According to transition-state theory on r²SCAN+rVV10, the reaction SiH3(NSi2H6) → SiH2(NSi2H6)* + H* at a full inhibitor layer of aniline (bound by aniline → C6H6N* + ½ H2; 5.4 per nm²), less one molecule per cell, on clean (111) facet of Cu (1.48 nm² supercell, gas pressure 10 Pa) (remark: not checked against measurements; an unconfirmed saddle; the top may be a constrained point on the way into the layer; with estimated vibrations) has an Arrhenius parameter Ea for the rate constant from the adsorbed state at 250 °C of 0.10 eV, a base-10 logarithm of the Arrhenius A factor for reaction from the adsorbed precursor state in s⁻¹ at 250 °C of 10.0, a base-10 logarithm of the unimolecular rate constant from the adsorbed state in s⁻¹ at 250 °C of 9.0, a log kb (base 10, backward reaction, s⁻¹) at 250 °C of 9.0 and a log10 of the reaction probability per impingement at T = 250 °C of -5.0.

According to transition-state theory on ωB97M-V//r²SCAN+rVV10, the reaction HfCl4 → HfCl3* + Cl* at a full inhibitor layer of benzoic acid (bound by PhCOOH + OH* → C7H5O2* + H2O; 5.0 per nm²), less one molecule per cell, on amorphous HfO2 film surface with an areal OH density of 6.7/nm² (1.19 nm² supercell, gas pressure 10 Pa) (remark: not checked against measurements; from a constrained structure, not a true saddle; one patch of a glass that a learned potential made; the top may be a constrained point on the way into the layer; with estimated vibrations) has a base-10 logarithm of the unimolecular rate constant from the adsorbed state in s⁻¹ at 250 °C of 7.1.

According to transition-state theory on optB88-vdW//r²SCAN+rVV10, the reaction Hf(NMe2)4 → C8H23HfN4* + H* (by C-H scission; Hf(NMe2)4 = tetrakis(dimethylamido)hafnium) at a full inhibitor layer of phenylphosphonic acid (bound by PhPO3H2 → PC6H6O3* + ½ H2; 2.0 per nm²), less one molecule per cell, on clean (110) facet of W (1.48 nm² supercell, gas pressure 10 Pa) (remark: not checked against measurements; with estimated vibrations) has an Arrhenius parameter Ea for the rate constant from the adsorbed state at 250 °C of 0.34 eV, a base-10 logarithm of the unimolecular rate constant from the adsorbed state in s⁻¹ at 250 °C of 9.8, a log kb (base 10, backward reaction, s⁻¹) at 250 °C of 6.8 and a log10 of the reaction probability per impingement at T = 250 °C of 0.0.

At the HSE06-D3(BJ)//r²SCAN+rVV10 level, the reaction O-[C3H9Si]* + Mn(iPr-amd)2 → O-Mn(iPr-amd)* + [C3H9Si]iPr-amd (Mn(iPr-amd)2 = bis(N,N'-diisopropylacetamidinato)manganese) at a full inhibitor layer of (dimethylamino)trimethylsilane (bound by SiMe3(NMe2) + H* → SiC3H9* + C2H7N; 2.8 per nm²), less one molecule per cell, on amorphous SiO2 film surface with an areal OH density of 4.1/nm² (in-plane cell area 1.45 nm²) (remark: not checked against measurements; one patch of a glass that a learned potential made; the slab has a lower form) shows a final-state energy with products adsorbed, relative to reactants at infinite separation of 0.47 eV and a ΔE_rxn (separated reactants → separated products) of 0.64 eV.

According to transition-state theory on r²SCAN+rVV10, the reaction [C8H20NSi]* + Ru(EtCp)2 → EtCp* + [C8H20NSi]Ru(EtCp)* (Ru(EtCp)2 = bis(ethylcyclopentadienyl)ruthenium) at a full inhibitor layer of (tert-butyl)(dimethylamino)dimethylsilane (bound by SiMe2(tBu)(NMe2) → SiC8H20N* + ½ H2; 1.9 per nm²) on clean (0001) facet of Ru (1.57 nm² supercell, gas pressure 10 Pa) (remark: not checked against measurements; from a constrained structure, not a true saddle; the final products' energy is unknown; with estimated vibrations) has a log10(net TOF / s⁻¹) at 150 °C, without competing reactions of -59.9, a log10(net TOF / s⁻¹) at 250 °C, without competing reactions of -48.8 and a log10(net TOF / s⁻¹) at 350 °C, without competing reactions of -41.2.

According to transition-state theory on rev-vdW-DF2//r²SCAN+rVV10, the reaction Mo(cht)(CO)3 → Mo(cht)(CO)2* + CO* (and then CO leaves to the gas; Mo(cht)(CO)3 = tricarbonyl(cycloheptatriene)molybdenum) at a full inhibitor layer of acetylacetone (enol) (bound by Hacac → C5H7O2* + ½ H2; 3.4 per nm²), less one molecule per cell, on clean TiN (100) facet (1.78 nm² supercell, gas pressure 10 Pa) (remark: not checked against measurements; a spectator ligand has slipped on or left its metal; with estimated vibrations) has an Arrhenius parameter Ea for the rate constant from the adsorbed state at 250 °C of 1.29 eV, a base-10 logarithm of the unimolecular rate constant from the adsorbed state in s⁻¹ at 250 °C of 0.7, a log kb (base 10, backward reaction, s⁻¹) at 250 °C of 7.0, an EA (Arrhenius) for volatile product desorption at 250 °C of 0.84 eV, a 250 °C desorption rate constant of the gaseous product, as log10(k/s⁻¹) of 7.7 and a log10 of the reaction probability per impingement at T = 250 °C of -17.0.